According to r2SCAN, for the best-conducting or the mean polarisation, MoNb8Ti2 (C2/m, no. 12) (remark: above a zero of ε1 at 3.59 eV that is too damped to count) has a lowest plasmon energy for the electric field along the most conductive direction or averaged over directions of 10.55 eV. At the r²SCAN level, Mo3AlMgLiO12(100) (P-1, no. 2) shows a surface energy γ of 0.28 J/m2.